{"formula": "La2B8O15", "sg": "P2/c", "case": "at 600 K", "xc": "DFT (r2SCAN)", "a-axis lattice thermal conductivity of a single 100 nm grain [W/m·K]": 3.3, "b-axis κ_ph within one 100 nm crystallite [W/m·K]": 3.8, "intragranular κ_lat along the c axis (grain size 100 nm) [W/m·K]": 3.9}
{"formula": "Ta2La2SrN6", "sg": "I4/mmm", "case": "at 300 K", "xc": "DFT (r2SCAN)", "lattice thermal conductivity [W/m·K]": 5.2, "lattice thermal conductivity without isotope scattering [W/m·K]": 5.2, "phonon thermal conductivity for a grain size of 100 nm [W/m·K]": 4.2, "lattice thermal diffusivity α_L [mm²/s]": 2.4, "constant-volume volumetric heat capacity ρc_v [MJ/(m³ K)]": 2.17, "mode-heat-capacity-weighted average anharmonic linewidth as a percentage of frequency": 2.4}
{"formula": "MgZr2O5", "sg": "Cmcm", "case": "electrons", "xc": "HSE06 + spin-orbit coupling", "largest ratio of power factor to scattering time at room temperature [×10¹⁰ W/(m K² s)]": 7.4, "largest ratio of power factor to scattering time at 600 K [×10¹⁰ W/(m K² s)]": 18, "largest ratio of power factor to scattering time at 900 K [×10¹⁰ W/(m K² s)]": 26}
{"formula": "ErAl3(BO3)4", "sg": "R32", "xc": "DFT (r2SCAN)", "remark": "signs depend on the cell's orientation", "ionic contribution to the Pockels coefficient r11 [pm/V]": -0.65, "ionic contribution to the Pockels coefficient r41 [pm/V]": -0.11}
{"formula": "strontium selenogallate", "sg": "Cccm", "xc": "DFT (r2SCAN)", "valence band edge slope dE_v/dT at room temperature with fixed lattice parameters [meV/K]": 0.33, "zero-point renormalization of the valence band maximum at fixed lattice parameters [meV]": 56, "fixed-lattice ΔE_VBM(300 K) [meV]": 127}
{"formula": "trirutile-type Al2TeO6", "case": "conduction-band electrons", "xc": "HSE06 + spin-orbit coupling", "thermopower at 900 K for a doping level of 1e+18 cm⁻³ [μV K⁻¹]": -536, "thermopower at 900 K for a doping level of 1e+19 cm⁻³ [μV K⁻¹]": -340, "thermopower at 900 K for a doping level of 1e+20 cm⁻³ [μV K⁻¹]": -158}
{"formula": "Sc4YLa3O12", "sg": "Pm", "case": "free holes", "xc": "r2SCAN + spin-orbit coupling", "thermopower at 900 K for a doping level of 1e+18 cm⁻³ [μV K⁻¹]": 846, "thermopower at 900 K for a doping level of 1e+19 cm⁻³ [μV K⁻¹]": 648, "thermopower at 900 K for a doping level of 1e+20 cm⁻³ [μV K⁻¹]": 450, "thermopower at 900 K for a doping level of 1e+21 cm⁻³ [μV K⁻¹]": 253}
{"formula": "C10H16Li4N2O10", "sg": "P-1", "case": "free holes", "xc": "HSE06 + spin-orbit coupling", "remark": "The holes are so heavy that they may hop rather than move in bands, which the calculation assumes", "thermopower at room temperature for a doping level of 1e+18 cm⁻³ [μV K⁻¹]": 740, "thermopower at room temperature for a doping level of 1e+19 cm⁻³ [μV K⁻¹]": 542, "thermopower at room temperature for a doping level of 1e+20 cm⁻³ [μV K⁻¹]": 343, "thermopower at room temperature for a doping level of 1e+21 cm⁻³ [μV K⁻¹]": 139}
{"formula": "zinc orthosilicate-V", "sg": "Imma", "xc": "DFT (r2SCAN)", "highest infrared-active longitudinal optical mode frequency [1/cm]": 1002}
{"formula": "In2FeO4", "sg": "I41/amd", "xc": "r2SCAN+U", "Fe root mean square displacement (1D RMSD) at 298 K [Å]": 0.090, "In root mean square displacement (1D RMSD) at 298 K [Å]": 0.070, "O root mean square displacement (1D RMSD) at 298 K [Å]": 0.077}
{"formula": "SnV3", "sg": "Pm-3n", "case": "at 600 K", "xc": "DFT (r2SCAN)", "cubic-to-harmonic force ratio in percent at classical thermal displacements": 20, "percentage contribution of four-phonon processes to the scattering of heat-carrying phonons": 7, "tunnelling contribution as a percentage of thermal conductivity": 4}
{"formula": "Y2IrO6", "sg": "P21/c", "xc": "DFT (r2SCAN)", "highest lattice vibrational frequency [1/cm]": 719, "average phonon frequency ⟨ω⟩ [1/cm]": 348, "Debye temperature Θ_D based on the mean phonon frequency ⟨ω⟩ [K]": 667, "largest phonon DOS gap [1/cm]": 39, "phonon zero-point energy E_ZP [meV atom⁻¹]": 64.7, "specific heat at constant volume at 298 K [kJ/(kg K)]": 0.372}